DFT results

| Compound | Symmetry | Case | Functional | Remark | Result |
|---|---|---|---|---|---|
| RbKSb2S4 | C2 | +1.6% biaxial strain in the (001) plane | PET-OMat-S+D3(BJ) (machine-learned potential) | - | E_strain 1.704 meV per atom; mean biaxial stress (tension positive) 0.541 GPa |
| CaLaIrIn | Amm2 | - | r²SCAN+SOC | - | E_form -0.58 eV/atom |
| Ta3Al5 | Pmmm | - | MACE-MPA-0 (machine-learned potential) | without LO-TO splitting | ω_max(Γ) 350 1/cm |
| PdGe | P213 | - | HSE12s | - | density of electronic states g(E) within roughly 0.2 eV on either side of the Fermi level 0.250 states/eV per atom |
| Rb2CaMgSb2 | P-4m2 | - | PET-OMat-S (machine-learned potential) | - | average volume per atom 38.1 Å^3/atom |
| Nb4WCN4 | P-6m2 | - | PET-OMat-S (machine-learned potential) | - | elastic stiffness coefficient c44 168.5 GPa; Poisson's ratio (Voigt–Reuss–Hill average) 0.247; longitudinal wave speed c_L in a polycrystal 7.748 km s⁻¹; polycrystalline shear wave velocity 4.490 km s⁻¹; θ_D^el 665.4 K |
| KBa2ReO6 | Fm-3m | - | vdW-DF-cx | - | lowest zone-centre optic mode frequency (negative when imaginary) -152.0 1/cm |
| Pd3Cd | Pm-3m | - | DFT-HSE06 | doubtful | average Fermi velocity 4.205 10⁵ m/s |
| ordered Ta1.5Nb0.5Mo | P4/mmm | - | vdW-DF3-opt1 | - | E_form -0.13 eV/atom |
| Ti2PtNiGe2 | R3m | - | MACE-MPA-0 (machine-learned potential) | - | lowest zone-centre optic mode frequency (negative when imaginary) 91.63 1/cm |
| Ga6NP4As | P3m1 | - | DFT-HSE06 | - | average volume per atom 19.2 Å^3/atom |
| CaCo2Ge2 | I4/mmm | - | MACE-MPA-0 (machine-learned potential) | without LO-TO splitting | ω_max(Γ) 263 1/cm |
| AuAgSe4 | P2/c | - | DFT-PBEsol | without LO-TO splitting | ω_max(Γ) 223 1/cm |
| ordered K2Se0.5Te0.5 | R-3m | - | DFT-PBEsol | - | calculated band gap 2.00 eV |
| MgZnO2 | R-3m | +1.8% shear strain between [0001] and [11-20] | PBEsol on HSE06 bands + SOC | - | direction-averaged μ_e at 300 K 224.5 cm²/(V s) |
| Ti3IrPdIn3 | P-6 | - | PET-MAD-S 1.6 (machine-learned potential) | without LO-TO splitting | ω_max(Γ) 239 1/cm |